First-principles data

- Mn2NiO8 (No. 147), moments aligned in the same direction: rev-vdW-DF2 lattice constant a 4.906 Å, lattice constant c 6.866 Å, density 3.441 g/cm³, mean distance to the nearest neighbour 1.649 Å
- TaPd (P4/nmm), +1.5% biaxial strain in the (001) plane: OFR2 density of states within about 0.2 eV of the Fermi level 0.552 states/eV per atom, mean Fermi velocity 4.411 10⁵ m/s, energy relative to the unstrained cell 6.955 meV/atom, mean in-plane stress, positive in tension 4.667 GPa
- W3C2 (No. 63): HISS volume 11 Å³/atom
- C4N5S3 (No. 2), at p = 6 GPa: HSE06+D3(BJ) computed band gap 0.0 eV
- zinc thiogallate (No. 164): r2SCAN+D3(BJ) hole mass (harmonic mean over directions) 0.548 m_e
- Ba2EuSb2 (No. 164): DFT (PBEsol) formation energy -1.0 eV/atom
- Mg3PtGa3Ge2 (P-62m): PET-MAD-S 1.6 (machine-learned potential) lowest optical phonon at the zone centre (negative if imaginary) 49.72 cm⁻¹
- MgGa2SiAs4 (C2): SG4 computed band gap 0.5 eV